DFT results

HF-modified (4.1 nm⁻²) reconstructed a-SiO₂ surface with OH, recoil ejection of H2O from the surface, kick to the intact H₂O along +normal (outward), no covalent anchoring, H topmost atom, cell area 1.45 nm², 0 K
functional: PBEsol on r2SCAN geometries
remark: not checked against measurements; a learned potential made the glass
E_removal (neutral H₂O to infinite separation, unrelaxed): 0.85 eV

rearranged form of amorphous HfO2 with F, then modified (O replaced by 2 F: 1.7 per nm²), recoil ejection of HfF from the surface, kick along the outward normal to the group HfF as a whole, which has 5 Hf-O and 2 Hf-F bonds to the surface and whose Hf lies 3.35 Å below the highest atom, 1.19 nm² cell at 0 K
functional: HSE06 on r2SCAN geometries
remark: not checked against measurements; a learned potential made the glass
E_removal (neutral HfF to infinite separation, unrelaxed): 20.47 eV

O-modified Ru(101̄0) (13.1 O nm⁻² added to the bare surface), recoil ejection of O from the surface, O knocked outward at 0° to the surface normal, no atom higher, 2 O-Ru bonds to the substrate, 0.92 nm² supercell at 0 K
functional: r2SCAN+rVV10 on r2SCAN geometries
remark: the same calculation in r2SCAN missed its lab check on differences between elements' cohesive energies
energy cost of removing a neutral oxygen atom with all atomic positions fixed: 4.92 eV

Si(110):H (1 H per top Si) + 3.2 HF/nm², recoil ejection of H from the surface, hydrogen at a depth of 0.03 Å from the slab's highest atom, attached through 1 H–Si bond, recoiling perpendicularly outward, 0 K, 1.25 nm² cell
functional: r2SCAN+rVV10 on r2SCAN geometries
remark: the same calculation in r2SCAN missed its lab check on differences between elements' cohesive energies
energy cost of removing a neutral hydrogen atom with all atomic positions fixed: 3.87 eV

initially bare TiN(100), then modified (N replaced by 3 F: 1.4 per nm²), recoil ejection of TiF from the surface, kick along the outward normal to the group TiF as a whole, which has 4 Ti-N and 1 Ti-F bonds to the surface and whose Ti lies 1.79 Å below the highest atom, 0.71 nm² cell at 0 K
functional: PBEsol on r2SCAN geometries
remark: not checked against measurements
E_removal (neutral TiF to infinite separation, unrelaxed): 8.17 eV

fluorinated bixbyite In₂O₃(111), 3.4 bridge-bonded F per nm², recoil ejection of O from the surface, kick 25° from the outward normal at a random open azimuth to the O atom with 3 O-In bonds to the surface, 0.63 Å below the highest atom, 1.78 nm² cell at 0 K
functional: PBEsol on r2SCAN geometries
remark: not checked against measurements
energy cost of removing a neutral oxygen atom with all atomic positions fixed: 6.35 eV

Si0.5Ge0.5(100)-(2×1), with one H on each dimer atom, then modified (H replaced by Cl: 4.9 per nm²), recoil ejection of GeCl from the surface, kick along the outward normal to the group GeCl as a whole, which has 2 Ge-Si and 1 Ge-Ge bonds to the surface and whose Ge lies 2.10 Å below the highest atom, 1.22 nm² cell at 0 K
functional: r2SCAN
remark: not checked against measurements
E_removal (neutral GeCl to infinite separation, unrelaxed): 5.23 eV

rearranged form of bare β-Si3N4(0001), recoil ejection of Si from the surface, kick along the outward normal to the Si atom, which has 4 Si-N bonds to the surface and lies 0.61 Å below the highest atom, 1.50 nm² cell at 0 K
functional: r2SCAN+rVV10 on r2SCAN geometries
remark: not checked against measurements
energy cost of removing a neutral silicon atom with all atomic positions fixed: 14.62 eV

initially bare Cu(111), then modified (added H: 9.1 per nm²), recoil ejection of Cu from the surface, kick along the outward normal to the Cu atom, which has 9 Cu-Cu and 2 Cu-H bonds to the surface and lies 0.93 Å below the highest atom, 0.66 nm² cell at 0 K
functional: RPBE on r2SCAN geometries
remark: the same calculation in r2SCAN missed its lab check on differences between elements' cohesive energies
energy cost of removing a neutral copper atom with all atomic positions fixed: 3.78 eV

chlorinated rutile TiO2(110), with 2.6 terminal Cl and 2.6 bridging Cl per nm², recoil ejection of O from the surface, O bonded to 2 Ti atoms of the slab and 1.26 Å lower than the highest atom, initial velocity along the outward normal, 1.15 nm² supercell, T = 0 K
functional: PBEsol on r2SCAN geometries
remark: not checked against measurements
energy cost of removing a neutral oxygen atom with all atomic positions fixed: 8.31 eV

fluorinated α-Al₂O₃(0001) with 15.3 bridging F per nm², recoil ejection of Al from the surface, Al bonded to 6 O atoms of the slab and 2.89 Å lower than the highest atom, initial velocity along the outward normal, 1.37 nm² supercell, T = 0 K
functional: PBEsol on r2SCAN geometries
remark: not checked against measurements
energy cost of removing a neutral aluminum atom with all atomic positions fixed: 17.43 eV

bare Ge(100) p(2x2) slab with tilted dimers, recoil ejection of Ge from the surface, recoil direction 50° off the outward surface normal, random unblocked azimuth, given to an outermost Ge atom with 3 Ge-Ge bonds to the surface, 1.28 nm² supercell, 0 K
functional: HSE06 on r2SCAN geometries
remark: the same calculation in r2SCAN missed its lab check on differences between elements' cohesive energies
energy cost of removing a neutral germanium atom with all atomic positions fixed: 5.24 eV

F-modified Al(111) (7.3 F nm⁻² added to the bare surface), recoil ejection of F from the surface, outermost F atom with 1 F-Al bond to the surface, recoil along the outward surface normal, 0.83 nm² cell, 0 K
functional: PBEsol on r2SCAN geometries
remark: the same calculation in r2SCAN missed its lab check on differences between elements' cohesive energies
energy cost of removing a neutral fluorine atom with all atomic positions fixed: 7.24 eV